{"formula": "In3Ga2Al3As8", "sg": "Cm", "case": "tin substituting for aluminum (Sn_{Al}) (site 1 of 3), on 1 of 9 sublattice sites", "xc": "r2SCAN", "remark": "doubtful", "energy of substitution [eV]": 1.80}
{"formula": "auricupride (AuCu3)", "case": "nickel substituting for copper (Ni_{Cu}), on 1 of 24 sublattice sites", "xc": "r2SCAN", "energy of substitution [eV]": 0.17}
{"formula": "La2Pd4Ga3Si", "sg": "C222", "case": "Cd substituting for Ga (4-fold site), 1 in 9", "xc": "r2SCAN", "energy of substitution [eV]": 0.83}
{"formula": "L12 PdCu3", "case": "yttrium substituting for palladium (Y_{Pd}), on 1 of 8 sublattice sites", "xc": "HSE06", "energy of substitution [eV]": 0.97}